First-principles data

Q: What does r2SCAN give for an O atom (neighbours In at 2.07 Å (which has 5 O), In at 2.12 Å (5 O), In at 2.17 Å (6 O), In at 2.29 Å (5 O); 2.72 Å from the defect) at interstitial H (charge -1; as H on metal; nearest metals In at 1.7 Å, In at 3.1 Å, In at 3.1 Å, In at 3.2 Å and In at 3.5 Å) in amorphous In2O3 (remark: not checked against measurements; a learned potential made the glass; usually not the lowest form at this charge; includes a lasting rearrangement of the glass; without the cell's charged background, about 0.2 eV higher per unit of positive charge; with the core hole its sign may differ)?
A: The O 1s binding energy shift in the initial-state approximation, relative to the O mean in the pristine film is -0.34 eV and the initial-state O 1s core-level binding energy shift relative to the same atom in the defect-free structure is -0.42 eV.

Task: estimate the r2SCAN result for an O atom (bonded to 2 In and 2 Zn; 2.94 Å from the defect) at interstitial H (charge -1; as H on metal; nearest metals Ga at 1.7 Å, In at 1.9 Å, Zn at 2.8 Å, Zn at 2.9 Å and Zn at 3.2 Å) in a-InGaZnO (In:Ga:Zn = 1:1:2) (remark: not checked against measurements; a learned potential made the glass; usually not the lowest form at this charge; without the cell's charged background, about 0.2 eV higher per unit of positive charge; with the core hole its sign may differ).
Answer: O 1s binding energy shift in the initial-state approximation, relative to the O mean in the pristine film -0.45 eV and initial-state O 1s core-level binding energy shift relative to the same atom in the defect-free structure -0.15 eV

Task: estimate the r2SCAN result for an O atom (bonded to 2 Ga and 1 Zn; 2.76 Å from the defect) at interstitial H (charge -1; as H on metal; nearest metals Ga at 1.6 Å, Zn at 1.7 Å, Zn at 2.7 Å, Ga at 2.7 Å and Ga at 3.2 Å) in amorphous Ga-Zn-O with Ga:Zn = 1:1 (remark: not checked against measurements; a learned potential made the glass; usually not the lowest form at this charge; includes a lasting rearrangement of the glass; without the cell's charged background, about 0.2 eV higher per unit of positive charge; with the core hole its sign may differ).
Answer: O 1s binding energy shift in the initial-state approximation, relative to the O mean in the pristine film 0.22 eV and initial-state O 1s core-level binding energy shift relative to the same atom in the defect-free structure -0.16 eV

Task: estimate the r2SCAN result for an O atom (bonded to 1 In, 1 Ga and 1 Zn; to 1 In, 2 Ga and 1 Zn without the defect; 2.60 Å from the defect) at an O vacancy holding two H (charge +2; as one H on metal and a hydroxyl; the missing O was bonded to 1 Ga and 3 Zn; nearest metals Ga at 1.6 Å, Zn at 2.1 Å, Zn at 2.1 Å, Zn at 2.6 Å and In at 3.4 Å) in a-InGaZnO (In:Ga:Zn = 1:3:6) (remark: not checked against measurements; a learned potential made the glass; without the cell's charged background, about 0.2 eV higher per unit of positive charge; with the core hole its sign may differ).
Answer: O 1s binding energy shift in the initial-state approximation, relative to the O mean in the pristine film 0.11 eV and initial-state O 1s core-level binding energy shift relative to the same atom in the defect-free structure 0.54 eV

Q: What does r2SCAN give for an O atom (bonded to 2 Ga and 1 Zn; 2.97 Å from the defect) at an O vacancy with one H 3.4 Å away (charge -1; as H on metal; the missing O was bonded to 2 Ga and 2 Zn; the metals nearest to the vacant site are Zn at 1.3 Å, Zn at 1.6 Å, Ga at 2.3 Å, In at 2.8 Å and Ga at 3.2 Å) in amorphous phase of InGaZnO4 (3 K/ps quench) (remark: not checked against measurements; a learned potential made the glass; it may ionize in a larger cell; metals trap two of the electrons, and in HSE06 such forms are almost never as stable as charge +1; without the cell's charged background, about 0.2 eV higher per unit of positive charge; with the core hole its sign may differ)?
A: The O 1s binding energy shift in the initial-state approximation, relative to the O mean in the pristine film is -0.20 eV and the initial-state O 1s core-level binding energy shift relative to the same atom in the defect-free structure is -0.30 eV.

Task: estimate the r2SCAN result for an O atom (bonded to 4 In; 3.52 Å from the defect) at an O vacancy with one H 2.1 Å away (charge -1; as H on metal; the missing O was bonded to 3 In; the metals nearest to the vacant site are In at 1.7 Å, In at 1.8 Å, In at 2.2 Å, In at 3.6 Å and In at 3.9 Å) in amorphous In-Zn-O with In:Zn = 5:1 (remark: not checked against measurements; a learned potential made the glass; the structure isn't a minimum in HSE06; metals trap two of the electrons, and in HSE06 such forms are almost never as stable as charge +1; without the cell's charged background, about 0.2 eV higher per unit of positive charge; with the core hole its sign may differ).
Answer: O 1s binding energy shift in the initial-state approximation, relative to the O mean in the pristine film 0.31 eV and initial-state O 1s core-level binding energy shift relative to the same atom in the defect-free structure 0.41 eV

Task: estimate the r2SCAN result for an O atom (bonded to 4 Ga; to 3 Ga without the defect; 3.86 Å from the defect) at an O vacancy with one H 2.8 Å away (charge -1; as H on metal; the missing O was bonded to 3 In; the metals nearest to the vacant site are In at 1.9 Å, In at 2.0 Å, In at 2.5 Å, In at 3.1 Å and In at 3.2 Å) in amorphous In-Ga-Zn oxide (In:Ga:Zn = 4:2:3) (remark: not checked against measurements; a learned potential made the glass; metals trap two of the electrons, and in HSE06 such forms are almost never as stable as charge +1; without the cell's charged background, about 0.2 eV higher per unit of positive charge; with the core hole its sign may differ).
Answer: O 1s binding energy shift in the initial-state approximation, relative to the O mean in the pristine film -0.41 eV and initial-state O 1s core-level binding energy shift relative to the same atom in the defect-free structure -0.28 eV

Task: estimate the r2SCAN result for an O atom (bonded to 1 In, 1 Ga and 2 Zn; to 1 In, 1 Ga and 1 Zn without the defect; 2.76 Å from the defect) at an O vacancy holding two H (charge 0; as two H on metals; the missing O was bonded to 1 In, 1 Ga and 2 Zn; nearest metals Ga at 1.8 Å, Zn at 2.1 Å, In at 2.4 Å, Zn at 2.6 Å and Ga at 3.3 Å) in a-InGaZnO (In:Ga:Zn = 1:1:4) (remark: not checked against measurements; a learned potential made the glass; with the core hole its sign may differ).
Answer: O 1s binding energy shift in the initial-state approximation, relative to the O mean in the pristine film -0.21 eV and initial-state O 1s core-level binding energy shift relative to the same atom in the defect-free structure -0.08 eV